DFT results

With r2SCAN, we obtain for a substitutional Ga impurity at the Al site (next to 2 Al, 4 B and 8 Ru) in Ru4Al3B2 in P4/mmm, No. 123 (1 in 12) a unit cell dimension a of 8.487 Å, a length of lattice vector c of 2.928 Å, a mean dopant–neighbour distance over the 14 closest atoms of 2.588 Å and an atomic volume change ΔΩ/Ω_0 of 0.066 %.

With r²SCAN+D4, we obtain for the (100) face of Na4InBr5 in I4/m, No. 87 (9.6 Å film) a theoretical band gap of 3.37 eV.

With HSE06, we obtain for a substitutional O impurity at the N site (site 2 of 4) in YScN2 in P2/m, No. 10 (1 in 12) a substitution energy E_sub of -3.05 eV.

Calculations on YNbSe4 in I4_1/a, No. 88 with r2SCAN (remark: doubtful: the cell is unstable against strain in DFT) yield an elastic stiffness constant C11 of 96.21 GPa, an elastic stiffness constant C12 of 54.57 GPa, an elastic stiffness constant C13 of 41.98 GPa, an elastic stiffness constant C33 of 77.22 GPa and an elastic stiffness constant C44 of 7.65 GPa.

With PBEsol+DMFT, we obtain for a substitutional Mg impurity at the Mn site in MnCoPd3Ni3 in P4mm, No. 99 (1 in 4) a maximum PM-phase persistent d-shell moment of 3.748 μ_B and a highest instantaneous on-site magnetic moment of the d electrons of 3.876 μ_B.

Calculations on Rb4OBr2 in I4/mmm, No. 139 with HSE06 yield an E_f of -1.50 eV per atom.

Calculations on the (10-10) face of CoPt in P-3m1, No. 164 (6.9 Å film) with HSE06 (remark: doubtful: the cells may differ in a second way, such as a distortion that only some of them made, so their differences needn't come from the stated change) yield a WF of 5.21 eV.

Calculations on PtCu8 in I4/mmm, No. 139 with r2SCAN yield an electronic density of states near the Fermi level (within about 0.4 eV) of 0.285 states/eV per atom.

With r²SCAN+rVV10, we obtain for a neutral Zr vacancy defect in MgZr2Al in P4/mmm, No. 123 (36-atom cell, from the pure elements) a formation energy of 2.22 eV.

With PBEsol, we obtain for a substitutional Pb impurity at the Ta site in M'-yttrium orthotantalate in P2/c, No. 13 (1 in 4) a cell spin magnetic moment of 1 μ_B and a largest on-site spin moment of 0.194 μ_B.

Calculations on a neutral Ge vacancy defect in germylpotassium (KGeH3) in Pmn2_1, No. 31 (40-atom cell) with PBEsol yield an avg. 1NN radial relaxation around the defect (+ outward, − inward) of -0.650 Å and a largest displacement of a host atom of 2.110 Å.

Calculations on the (100) face of MgInAl in P4/nmm, No. 129 (9.3 Å film) with LDA (remark: doubtful) yield an electronic density of states near the Fermi level (within about 0.2 eV) of 0.416 states/eV per atom.

With GAM, we obtain for the (0001) face of MnPt3Sb8 in R-3, No. 148 (11.1 Å film) (remark: not the ground state) a magnetization M of 0.26 μB per atom.

Calculations on an ultrathin sheet of MoReS4 in C2/m, No. 12 (2 layers) with GAM yield an electronic density of states near the Fermi level (within about 0.2 eV) of 0.472 states/eV per atom.

With LDA, we obtain for the (10-11) face of Sn4SbP2 in R-3m, No. 166 (10.5 Å film) an electronic density of states near the Fermi level (within about 0.2 eV) of 0.405 states/eV per atom.

With HSE12, we obtain for the (100) face of BaIrAs2 in Cmcm, No. 63 (11.5 Å film) a WF of 3.39 eV.

Calculations on the (11-20) face of LaPdAs in P6_3/mmc, No. 194 (8.7 Å film) with HSE06 (remark: doubtful: this k-mesh is coarse for a metal) yield an EA of 3.15 eV.

Calculations on the (11-20) surface of K2Hg2AsSb in P3m1 (4.7 Å film) with PET-OMat-S (machine-learned potential) yield a surface energy γ of 0.22 J m-2.

Calculations on lithium hexafluorostannate (Li2SnF6) in P321, No. 150 with HSE06 yield a mean atomic volume of 11.7 Å3/atom.

With r2SCAN, we obtain for Hf substituting for Zr in Mg3Zr2 in R-3m (1 in 14) a unit cell dimension a of 3.225 Å, a length of lattice vector c of 38.77 Å, a mean dopant–neighbour distance over the 12 closest atoms of 3.175 Å and an atomic volume change ΔΩ/Ω_0 of -0.181 %.

With PBEsol, we obtain for a substitutional Re impurity at the Sc site in perovskite yttrium orthoscandate (1 in 8) a cell spin magnetic moment of 2 μ_B.

Calculations on a film, in (100) orientation, of FeIr2Rh (about 8 Å thick ({110} on the underlying tetragonal axes), with Cr for the outermost Fe) with PBEsol yield an average nearest-neighbor distance of 2.555 Å, a thickness between the outermost atoms of 5.593 Å and a distance from a substituted site to the nearest host atom in the film of 2.528 Å.

With PBEsol, we obtain for a neutral Mn-on-Ge antisite defect (site 2 of 8) in Y4MnGe8 in Pmm2, No. 25 (26-atom cell) (remark: doubtful) an electronic density of states near the Fermi level (within about 0.4 eV) of 0.546 states/eV per atom, a spin polarisation of the electronic states near the Fermi level of -6.39 %, a cell spin magnetic moment of 2.22 μ_B and a largest on-site spin moment of 1.820 μ_B.

Calculations on the (001) face of rock salt yttrium monosulphide in Fm-3m, No. 225 (10.9 Å film) with HSE06 (remark: doubtful: it includes the strain energy of another functional's geometry) yield a surface energy γ of 0.64 J m-2.

Calculations on I substituting for Se in Ag2CdSnS2Se2 in C2 (1 in 8) with r2SCAN yield a unit cell dimension a of 13.56 Å, a b lattice parameter of 5.881 Å, a length of lattice vector c of 5.911 Å, a mean dopant–neighbour distance over the 4 closest atoms of 3.012 Å and an atomic volume change ΔΩ/Ω_0 of 2.036 %.

Calculations on a neutral Si vacancy in Pd5SnSi in P4/mmm (28-atom cell, from the pure elements) with PET-OMat-S (machine-learned potential) yield a formation energy of 3.46 eV.

With HSE06, we obtain for the (11-20) face of Zn5Se3Te2 in R3m, No. 160 (6.2 Å film) an ionization energy of 6.02 eV.

Calculations on the (001) surface of WIr2Al8 in Immm (11.0 Å film) with r²SCAN+SOC (remark: doubtful: it includes the strain energy of another functional's geometry) yield a surface energy γ of 1.96 J m-2.

Calculations on a substitutional Mn impurity at the Si site (site 3 of 3) in Mg9Si5 in P6_3/m, No. 176 (1 in 10) with HSE06 yield an electronic density of states near the Fermi level (within about 0.4 eV) of 0.160 states/eV per atom, a spin polarisation of the electronic states near the Fermi level of -22.84 %, a cell spin magnetic moment of 4.798 μ_B and a largest on-site spin moment of 4.672 μ_B.

Calculations on BeCdHgTe3 in Cm, No. 8 with PET-MAD-S 1.6 (machine-learned potential) yield an E_f of -0.41 eV per atom.

Calculations on HgZn3S4 in Amm2 with PBEsol+D3 (remark: doubtful: it includes the strain energy of another functional's geometry) yield an E_f of -0.70 eV per atom.

Calculations on the (100) surface of LaRhPdP2 in P4/nmm (8.4 Å film) with rVV10 yield a WF of 4.21 eV.